First-principles data

With r²SCAN, we obtain for W segregated to the (21-31) twin boundary in hexagonal close-packed Ru (substituting for Ru, 1.07 solute atoms per nm²) a nearest-neighbor W-Ru distance (shortest) of 2.48 angstrom, a Bader partial charge on the W solute of 0.93 e and a grain boundary expansion relative to the clean boundary, measured along the boundary normal of 0.02 angstrom.